With DD-PBE0 on HSE06 geometries, we obtain for the Al_Hf-La_Hf complex in monoclinic HfO2 [P2_1/c, No. 14] (charge -1, spin 1/2, about C1 symmetry, nucleus: Hf with 7 O at 2.06 to 2.21 Å, 3.06 Å from the atom with the most spin) (remark: this charge is never the stable one; the isotropic part lacks core polarization) an isotropic ¹⁷⁷Hf hyperfine coupling a of -9.34 MHz and an axial ¹⁷⁷Hf hyperfine coupling b (A∥ = a + 2b) of -0.43 MHz.
Calculations on a Ga atom (bonded to 4 O; to 5 O without the defect; 2.55 Å from the defect) at an O vacancy holding one H (charge -1; as H on metal; the missing O was bonded to 3 Ga; nearest metals Ga at 1.9 Å, Ga at 1.9 Å, Ga at 2.0 Å, Ga at 2.6 Å and Ga at 3.2 Å) in a-Ga2O3 with DFT-r2SCAN (remark: not checked against measurements; a learned potential made the glass; metals trap two of the electrons; without the cell's charged background, about 0.2 eV higher per unit of positive charge; with the core hole its sign may differ) yield an initial-state Ga 1s binding-energy shift (relative to its element's mean in the defect-free film) of 0.33 eV and an initial-state Ga 1s binding-energy shift (relative to the same atom without the defect) of -0.10 eV.
With PBEsol on r2SCAN geometries, we obtain for an extra Y atom in amorphous Ta50N32O18 (relaxed from the largest voids, mean over sites) (remark: not checked against measurements; a learned potential made the glass) a solution energy (against bulk Y) of -2.52 eV.
With DFT-HSE06, we obtain for a Ru_i center in Si (net spin 1 μB at charge +1 and 2 μB at charge 0) (remark: from an extrapolated curve; such barriers missed their lab check, and real ones can be far lower) a classical capture barrier from the configuration-coordinate curves (hole capture at charge 0) of 0.06 eV.
Calculations on the Ca_Al-V_N complex in AlN (net spin 1 μB at charge +1 and 0 μB at charge 0) with DD-r2SCAN (remark: from an extrapolated curve; such barriers missed their lab check, and real ones can be far lower) yield a classical capture barrier from the configuration-coordinate curves (hole capture at charge 0) of 0.37 eV.
With DD-PBE0 on HSE06 geometries, we obtain for the P_In-P_In complex in InP (charge -1, spin 1/2, about C1 symmetry, nucleus: In with 4 P at 2.55 to 2.58 Å, 4.41 Å from the atom with the most spin) (remark: this charge is never the stable one; the isotropic part lacks core polarization) an isotropic ¹¹⁵In hyperfine coupling a of 127 MHz and an axial ¹¹⁵In hyperfine coupling b (A∥ = a + 2b) of 7.66 MHz.
With B2GP-PLYP-D3(BJ)//ωB97X-D3(BJ), we obtain for gaseous MnCp(CO)(PF3) (name: carbonyl(cyclopentadienyl)(trifluorophosphine)manganese) (remark: a ground state's spin is unsure; spin-contaminated) an electronic energy of the singlet relative to the triplet of -0.20 eV.
Calculations on a surface O atom (bonded to H and Si, and to Fe of the adsorbate; donating an H bond to O; 0.3 Å below the adsorbate-free surface's top heavy atom) beside the adsorbed product of the step Fe(CO)5 → Fe(CO)4* + CO on α-cristobalite SiO2(101) slab with single (Q3) silanols at a coverage of 4.9 nm⁻² (coverage 0.61 per nm²) with r2SCAN ΔSCF on r2SCAN+rVV10 geometries (remark: its lab check passed, but had no case like this; the product may have lower forms) yield an initial-state part of the O 1s shift (relative to the substrate's own line) of 1.03 eV.
With DFT-r2SCAN, we obtain for the Sn_C-V_C complex in diamond (C) (net spin 1 μB at charge +1 and 2 μB at charge 0) (remark: from an extrapolated curve; such values missed their lab check) a relaxation energy (charge +1, from the geometry of charge 0) of 0.03 eV and a Huang Rhys factor (charge +1, from the geometry of charge 0) of 0.19.
With DFT-r2SCAN, we obtain for a Mg_Ge center in alpha-quartz GeO2 (net spin 0 μB at charge 0 and 1 μB at charge -1, in a metastable form at charge -1) (remark: it has rearranged away from the named sites; one vibration describes it poorly; from an extrapolated curve; such barriers missed their lab check, and real ones can be far lower) a classical capture barrier from the configuration-coordinate curves (electron capture at charge 0) of 0.59 eV, a Marcus capture barrier (electron capture at charge 0) of 0.53 eV and a Marcus capture barrier (hole capture at charge -1) of 0.50 eV.
With PBEsol on HSE06 geometries, we obtain for the C_O-N_O complex in monoclinic ZrO2 [P2_1/c, No. 14] (charge +2, spin 1/2, on the O site with 3 Zr at a mean 2.09 Å and the O site with 3 Zr at a mean 2.09 Å, about C1 symmetry, nucleus: N with 1 C at 1.23 Å and 3 Zr at 2.28 to 2.66 Å, part of the defect, 1.23 Å from the atom with the most spin) an isotropic ¹⁴N hyperfine coupling a of -1.31 MHz, an axial ¹⁴N hyperfine coupling b (A∥ = a + 2b) of 8.61 MHz, a quadrupole coupling eQVzz/h of ¹⁴N of 2.06 MHz and a net spin on the atom (in its Voronoi cell) of 0.186 electrons.
Calculations on the aqueous cleavage of the Ge-Ge bond of GeH(GeH3)2-GeH3 (a cluster model of germanium) by NH2O⁻ (3 further explicit waters, etchant at 1 mol/L, direct path with no adduct) with ωB97M-V/C-PCM//B3LYP-D4 (remark: this method missed its lab check; no saddle was found, so a constrained structure stands in for it; in ωB97M-V/SMD it lies below a neighboring minimum, so is no barrier from that side) yield a Gibbs energy of the first transition state relative to the separated reactants (Ge-O forms and Ge-Ge breaks, 25 °C) of 71.7 kJ/mol.